Computed values

gaseous ZnCl2(NH3), name: amminedichlorozinc by binary-encounter-Bethe (BEB) theory on Hartree-Fock orbitals with an ωB97M-V threshold (remark: not checked against measurements) -> electron-impact total ionization cross section (TICS) at 100 eV 12.0 Å², electron-impact total ionization cross section (TICS) at 200 eV 9.66 Å², electron-impact total ionization cross section (TICS) at 500 eV 5.90 Å², electron-impact total ionization cross section (TICS) at 1000 eV 3.67 Å²
SiO2/GaN (polar faces), Ga atom (bonded to 4 N at 1.95 Å; 5.9 Å into the GaN from the interface at the Ga face (0001) of GaN) in a stack by PBEsol ΔSCF on HSE06 geometries (remark: atoms' shifts narrowly missed their lab check; one small model of the interface) -> ΔBE(Ga 2p) vs. the GaN interior mean 0.00 eV, initial-state component of the gallium 2p chemical shift from the mean peak position inside the GaN 0.00 eV, total minus initial-state Ga 2p core-level shift (both relative to the mean line inside the GaN) 0.00 eV
unsupported 6-cation-layer (001) slab cleaved from ferroelectric o-Hf0.5Zr0.5O2 (Pca21), polarization along c, alternating Hf and Zr planes, 1 F⁻ adsorbed on the positive surface and as many H⁺ on the negative surface per 26 Å² cell by one-shot HSE06 on r²SCAN+rVV10 orbitals and geometries (remark: not checked against measurements; rough, as the bare film leaves this phase) -> E(products) − E(reactants) per pair of charges put on the faces when the bare slab takes up HF -0.990 eV
a-Si3N4 with an areal density of 4.3 per nm² for NH2 and 4.3 per nm² for NH, inhibitor layer of butyltrihydroxysilane (bound by Si(nBu)(OH)3 + NH2* → SiC4H11O3* + NH3), 1.16 nm² slab cell, inhibitor loading 0.9 molecules/nm² by r²SCAN+rVV10 (remark: one patch of a glass that a learned potential made; the slab has a lower form) -> van der Waals surface coverage 0.34, largest pinhole diameter 6.2 angstrom, mean h_top of the molecules, measured from the surface 3.9 angstrom